When cubic ordered Ba0.5Sr0.5Pb3 in Fm-3m is calculated with PBE (remark: doubtful: the cell and its end members may not have kept one structure), the alloy formation enthalpy from the Pm-3m parent compounds SrPb3 and BaPb3 is 5.171 meV/atom.